Simulation summary

We ran r2SCAN+rVV10 on the (10-12) facet of hexagonal BaCuBi (#194) (outermost layer CuBi, subsurface 2 Ba) and found that its displacement of surface bismuth atoms away from the middle of the slab is 0.00 Å and its displacement of surface copper atoms away from the middle of the slab is -0.42 Å.
When the (01-1) surface of C14H14CuN4O8 (P-1) (ending in H over H (out of CH), C (out of CH), O, H (out of CH), CN, C (out of CH) and CH) is calculated with r2SCAN+rVV10, the displacement of surface hydrogen atoms away from the middle of the slab is -0.27 Å.
When the (10-10) facet of epsilon-NiIn (outermost layer a half layer of NiIn, subsurface In) is calculated with DFT-r2SCAN, the displacement of surface nickel atoms away from the middle of the slab is -0.24 Å and the displacement of surface indium atoms away from the middle of the slab is 0.01 Å.
When the (021) facet of monoclinic Fe6Ge5 (#12) (outermost layer Ge (out of 3 Ge), subsurface 2 Ge (out of 3 Ge) and 2 Fe) is calculated with DFT-r2SCAN, the displacement of surface germanium atoms away from the middle of the slab is 0.09 Å.